At the r²SCAN, for the best-conducting or the mean polarisation level, LuTiN2 (R-3m) (remark: above a zero of ε1 at 1.84 eV that is too damped to count) shows a lowest plasmon energy (best-conducting or mean polarization) of 15.07 eV.

At the r²SCAN, for the best-conducting or the mean polarisation level, Bi2Li (#58) (remark: above a zero of ε1 at 5.17 eV that is too damped to count) shows a lowest plasmon energy (best-conducting or mean polarization) of 13.30 eV.

According to r²SCAN, for the best-conducting or the mean polarisation, NaO12Sr3Ta4 (#204) has a lowest plasmon energy (best-conducting or mean polarization) of 2.20 eV.

At the r²SCAN, for the best-conducting or the mean polarisation level, GeLi3 (#193) shows a lowest plasmon energy (best-conducting or mean polarization) of 3.57 eV.

According to r²SCAN, for the best-conducting or the mean polarisation, Mg5HgSi (P4/mmm) (remark: above a zero of ε1 at 1.23 eV that is too damped to count) has a lowest plasmon energy (best-conducting or mean polarization) of 11.55 eV.

According to r²SCAN, for the best-conducting or the mean polarisation, GaLi2Mg (#166) (remark: above a zero of ε1 at 1.60 eV that is too damped to count) has a lowest plasmon energy (best-conducting or mean polarization) of 11.92 eV.

At the r²SCAN, for the best-conducting or the mean polarisation level, LiN4Zr3 (#221) shows a lowest plasmon energy (best-conducting or mean polarization) of 1.68 eV.

According to r²SCAN, for the best-conducting or the mean polarisation, RhCuAl2 (Fm-3m) (remark: above a zero of ε1 at 2.13 eV that is too damped to count) has a lowest plasmon energy (best-conducting or mean polarization) of 19.47 eV.

At the r²SCAN, for the best-conducting or the mean polarisation level, Cs2GeH3 (#156) shows a lowest plasmon energy (best-conducting or mean polarization) of 1.46 eV.

According to r²SCAN, for the best-conducting or the mean polarisation, HfN2Zr (#166) (wavelength: 633, thickness: 10) (remark: above a zero of ε1 at 0.85 eV that is too damped to count) has a lowest plasmon energy (best-conducting or mean polarization) of 15.00 eV.

According to r²SCAN, for the best-conducting or the mean polarisation, C8O6V3 (#162) has a lowest plasmon energy (best-conducting or mean polarization) of 1.66 eV.

According to r²SCAN+rVV10, for the best-conducting or the mean polarisation, NaS4Sc3 (#166) has a lowest plasmon energy (best-conducting or mean polarization) of 1.89 eV.

According to r²SCAN, for the best-conducting or the mean polarisation, Hg2Mg (#129) has a lowest plasmon energy (best-conducting or mean polarization) of 8.26 eV.

At the r²SCAN, for the best-conducting or the mean polarisation level, Hf5N4Zr (#12) (remark: above a zero of ε1 at 1.47 eV that is too damped to count) shows a lowest plasmon energy (best-conducting or mean polarization) of 17.82 eV.

According to r²SCAN, for the best-conducting or the mean polarisation, KS2Sn (#194) (wavelength: 633, thickness: 10) has a lowest plasmon energy (best-conducting or mean polarization) of 1.24 eV and an interband onset energy (interband ε₂ = 1, best-conducting or average polarisation) of 2.18 eV.

At the r²SCAN, for the best-conducting or the mean polarisation level, AgSe (F-43m) (wavelength: 633, thickness: 10) shows a lowest plasmon energy (best-conducting or mean polarization) of 2.77 eV.